Computed values

Compound	Space group	Functional	Remark	Result
P4/mmm TiAlN2(001) [rock salt (100)] on I-42m Cu2CdSnS4(001)	-	r2SCAN+rVV10 with HSE06 band edges	this method failed a lab check: a barrier's change between two metals on one substrate	electron barrier 0.462 eV; hole barrier 0.608 eV
P63/mmc Ti3AlC2(0001) on Fm-3m Cu(110), fit 4	-	r2SCAN+rVV10	-	work of separation 4.00 J/m²; shortest distance across 2.49 Å; contact potential 0.312 eV
cubic Cu3Au (100) on an α-CdP2 (100) substrate	-	r2SCAN+rVV10	this method failed a lab check: work of separation	work of separation 1.79 J/m²
monoclinic MgWO4 (010) on a cubic YN (100) substrate	-	r2SCAN+rVV10	-	work of separation 1.14 J/m²; shortest distance across 2.32 Å; interface dipole 0.545 eV
trigonal SnS2 (0001) on a rhombohedral Te4O9 (0001) substrate	-	r2SCAN+rVV10	-	work of separation 0.269 J/m²; shortest distance across 3.22 Å; interface dipole -0.00784 eV
hexagonal BN (0001)/hexagonal InN (10-10) interface	-	r2SCAN+rVV10 with HSE06 band edges	-	valence offset (film less substrate) -0.588 eV; conduction offset (film less substrate) 4.24 eV
Pnnm FeSe2(101) on I-4 InPS4(100)	-	r2SCAN+rVV10	-	work of separation 0.359 J/m²; shortest distance across 2.24 Å; interface dipole -0.946 eV
tetragonal TaO2 (110) on a tetragonal BaTe2 (100) substrate	-	r2SCAN+rVV10	this method failed a lab check: work of separation	work of separation 1.27 J/m²
fcc Pt (100) on a cubic ErSb (100) substrate	-	r2SCAN+rVV10	-	work of separation 3.39 J/m²; shortest distance across 2.63 Å; contact potential 1.71 eV
tetragonal TiAl3 (001) on a tetragonal Nb5Se4 (110) substrate	-	r2SCAN+rVV10	-	work of separation 1.94 J/m²; shortest distance across 2.49 Å; contact potential 0.529 eV
cubic HfRu (110) contact to cubic BAs (110)	-	r2SCAN+rVV10 with HSE06 band edges	this method failed a lab check: a barrier's change between two metals on one substrate	electron barrier 0.881 eV; hole barrier 0.873 eV
monoclinic TaSb2 (001) on a cubic GaN (110) substrate	-	r2SCAN+rVV10	-	shortest distance across 1.99 Å; interface dipole -0.455 eV
AsBePSn	No. 9	an estimate of the branch point (r2SCAN)	-	height of the branch point above the valence-band top 0.08 eV
InSe (0001) [P63/mmc] on a trigonal CaZn2P2 (0001) substrate	-	r2SCAN+rVV10	-	work of separation 0.443 J/m²; shortest distance across 2.75 Å; interface dipole -0.558 eV
WC-type MoP (10-10) on an orthorhombic NbB (010) substrate, coincidence cell 4	-	r2SCAN+rVV10	-	work of separation 5.50 J/m²; shortest distance across 2.53 Å; contact potential 1.37 eV
I41md NbAs(001) on P63mc ZnO(11-20)	-	r2SCAN+rVV10 with HSE06 band edges	this method failed a lab check: a barrier's change between two metals on one substrate	electron barrier -0.0314 eV; hole barrier 2.55 eV
amorphous Hf0.7Al0.3O1.85 on GaN	-	r2SCAN with hybrid band edges	a learned potential made the glass	hole barrier 0.964 eV
α-BaCu2S2 (100) on a pyrochlore La2Zr2O7 (110) substrate	-	r2SCAN+rVV10	-	work of separation 1.22 J/m²; shortest distance across 2.02 Å; interface dipole 0.144 eV
Pnma SrNbO3(010) on Fm-3m Cu(100)	-	r2SCAN+rVV10	-	work of separation 1.74 J/m²; shortest distance across 2.15 Å; contact potential -2.68 eV
fluorite-type NiSi2 (110) on a rhombohedral LiNbO3 (11-20) substrate	-	r2SCAN+rVV10	-	shortest distance across 1.68 Å
Fm-3m KBr(100) on Fd-3m Si(100), fit 4	-	r2SCAN+rVV10 with HSE06 band edges	-	valence offset (film less substrate) -3.24 eV; conduction offset (film less substrate) 1.16 eV
δ-Ni2Si (100) on an orthorhombic BaH2 (011) substrate	-	r2SCAN+rVV10	this method failed a lab check: work of separation	work of separation 2.01 J/m²
bcc W (110) on a cubic CoGa (110) substrate	-	r2SCAN+rVV10	-	work of separation 4.83 J/m²; shortest distance across 2.55 Å; contact potential -0.257 eV
monolayer WS2 on Hf(10-10)	-	r2SCAN+rVV10	the sheet didn't stay whole	unrelaxed work of separation 5.79 J/m²; spacing 1.46 Å; work function of the contact 3.89 eV; change of vacuum level on adding the sheet 1.06 eV